DFT results

* RbPrSe₂(10-14) [R-3m] on top of Cu₂O(110) [Pn-3m]: r2SCAN+rVV10 with HSE06 band edges (remark: 4f levels left out) barrier height for holes going from RbPrSe₂ to Cu₂O -0.0128 eV, barrier height for electrons going from Cu₂O to RbPrSe₂ 0.550 eV
* ErMg(100) [Pm-3m]/PtIn₂(111) [Fm-3m] stack, lattice match 3: r2SCAN+rVV10 work of interfacial separation 2.68 J m-2, d_min (film–substrate) 2.89 Å, V_CPD -1.18 eV
* Ru₄Si₃(010) [Pnma]/SrZnF₄(001) [I4₁/a] stack: r2SCAN+rVV10 (remark: this method failed a lab check: work of separation) work of interfacial separation 0.617 J m-2
* IrZr gate electrode on ZrO₂: r²SCAN (remark: a learned potential made the glass; this method failed a lab check: effective work function on HfO₂) effective work function 3.86 eV
* AgV on amorphous ZrO2: r²SCAN (remark: a learned potential made the glass) work function of the separated electrode 3.95 eV, unrelaxed work of separation 1.14 J m-2
* P31c Si3N4(10-10) on F-43m GaN(110): r2SCAN+rVV10 with HSE06 band edges barrier height for holes going from Si₃N₄ to GaN -0.445 eV, barrier height for electrons going from GaN to Si₃N₄ 2.69 eV; vs measured: the interface of GaN with Si3N4: valence band offset 0.6 eV (Si3N4's edge is the higher, MBE film, in situ XPS); the interface of GaN with Si3N4 (amorphous): conduction band offset 2.3 eV (Si3N4's edge is the higher, approximate, nominal SiN, LPCVD film)
* Li₂CeP₂(0001) [P-3m1]/Bi₂Te₂Se(0001) [R-3m] stack: r2SCAN+rVV10 work of interfacial separation 0.395 J m-2, d_min (film–substrate) 3.29 Å, dipole-induced potential shift at the interface -0.733 eV
* Nb₃B₂(100) [P4/mbm]/TiTe₂(0001) [P-3m1] stack: r2SCAN+rVV10 work of interfacial separation 1.73 J m-2, d_min (film–substrate) 2.56 Å, V_CPD -1.01 eV
* Mn₃Co gate electrode on SiO₂: r²SCAN (remark: a learned potential made the glass) effective work function 4.30 eV, work function of the separated electrode 4.52 eV, unrelaxed work of separation 0.924 J m-2
* Im-3m K(111) on R-3 SbI3(0001): r2SCAN+rVV10 (remark: this method failed a lab check: work of separation) work of interfacial separation 1.47 J m-2
* ThTe(100) [Pm-3m]/Ca₃Ti₂O₇(100) [Cmc2₁] stack: r2SCAN+rVV10 d_min (film–substrate) 2.17 Å, dipole-induced potential shift at the interface 2.50 eV
* KMnF₃(111) [Pm-3m]/ZnO(11-20) [P6₃mc] stack: r2SCAN+rVV10 work of interfacial separation 1.07 J m-2, d_min (film–substrate) 1.94 Å, dipole-induced potential shift at the interface -0.0397 eV
* Ga(100) [Cmce]/Ta₂Ni(110) [I4/mcm] stack: r2SCAN+rVV10 work of interfacial separation 4.27 J m-2, d_min (film–substrate) 2.35 Å, V_CPD 0.0370 eV
* two-layer Ta₂Te: r2SCAN+rVV10 out-of-plane interlayer force constant per unit area 64.7 GPa/nm, tangential interface stiffness (Kt) 10.3 GPa/nm, interlayer gap measured between outermost atom centers 3.25 Å
* Amm2 BaTiO3(010) on F-43m AgI(110): r2SCAN+rVV10 with HSE06 band edges barrier height for holes going from BaTiO₃ to AgI -2.08 eV, barrier height for electrons going from AgI to BaTiO₃ -0.840 eV
* Pbam Ru5Si3(100) on Fm-3m Na2Se(111): r2SCAN+rVV10 d_min (film–substrate) 2.56 Å, dipole-induced potential shift at the interface 2.26 eV
* BaCaI4 in P2/c: r2SCAN+rVV10 magnetic moment 0.00 μB/atom
* vertical HfS₂/SnSe₂ heterostructure of monolayers: r2SCAN+rVV10 interface binding energy 13.2 meV/Å², d_int 3.41 Å, interface dipole (ID) 0.0470 eV
* LaPd₃(100) [Pm-3m]/ThP(100) [Fm-3m] stack, lattice match 2: r2SCAN+rVV10 work of interfacial separation 2.83 J m-2, d_min (film–substrate) 2.35 Å, V_CPD 1.97 eV
* Im-3m Li(111) on Pnma Ni3B(010): r2SCAN+rVV10 work of interfacial separation 3.06 J m-2, d_min (film–substrate) 2.31 Å, V_CPD -1.53 eV
* I-4 ZnIn2Se4(100) on Pm-3m KMnF3(100): r2SCAN+rVV10 with HSE06 band edges barrier height for holes going from ZnIn₂Se₄ to KMnF₃ -0.792 eV, barrier height for electrons going from KMnF₃ to ZnIn₂Se₄ -4.05 eV
* amorphous Ta0.7Sc0.3O1.6N0.4 on GaN: r²SCAN (remark: a learned potential made the glass) insulator density 6.73 g/cc, ε∞ of the gate dielectric 4.57
* GaAs(110) [F-43m] on top of SrCN₂(01-12) [R-3m]: r2SCAN+rVV10 with HSE06 band edges barrier height for holes going from GaAs to SrCN₂ 2.71 eV, barrier height for electrons going from SrCN₂ to GaAs -0.397 eV
* SnF₄(001) [I4/mmm]/LaSF(001) [P4/nmm] stack: r2SCAN+rVV10 work of interfacial separation 0.619 J m-2, d_min (film–substrate) 2.54 Å, dipole-induced potential shift at the interface 0.265 eV
* Ta₃Rh gate electrode on SiO₂: r²SCAN (remark: a learned potential made the glass) effective work function 3.98 eV, work function of the separated electrode 4.02 eV, unrelaxed work of separation 1.87 J m-2
* NaYS₂(10-14) [R-3m]/Si(110) [Fd-3m] stack, lattice match 2: r2SCAN+rVV10 work of interfacial separation 0.770 J m-2, d_min (film–substrate) 2.29 Å, dipole-induced potential shift at the interface -1.82 eV
* TiTc in Pm-3m: r²SCAN ρ 8.20 g/cc, decomposition energy (negative if stable) -48 meV atom⁻¹, cohesive energy (E_coh) 6.00 eV/atom, DOS at the Fermi level 0.79 per eV per atom
* Ti₂GaN(0001) [P6₃/mmc]/MgSiAs₂(110) [I-42d] stack, lattice match 2: r2SCAN+rVV10 (remark: this method failed a lab check: work of separation) work of interfacial separation 2.99 J m-2
* CuBS₂(110) [I-42d] on top of Na₂HgO₂(001) [I4/mmm], lattice match 2: r2SCAN+rVV10 with HSE06 band edges barrier height for holes going from CuBS₂ to Na₂HgO₂ -1.00 eV, barrier height for electrons going from Na₂HgO₂ to CuBS₂ -1.06 eV
* RuAl₂(001) [Fddd] on top of InP(111)B [F-43m]: r2SCAN+rVV10 with HSE06 band edges barrier height for holes going from RuAl₂ to InP 1.13 eV, barrier height for electrons going from InP to RuAl₂ 0.341 eV
* C(100) [Fd-3m] on top of SrSiO₃(11-1) [C2/c]: r2SCAN+rVV10 with HSE06 band edges barrier height for holes going from C to SrSiO₃ 1.77 eV, barrier height for electrons going from SrSiO₃ to C 0.617 eV
* CdS(110) [F-43m]/Ba₄Ta₂O₉(0001) [P6₃/m] stack, lattice match 2: r2SCAN+rVV10 work of interfacial separation 0.791 J m-2, d_min (film–substrate) 2.11 Å, dipole-induced potential shift at the interface 3.23 eV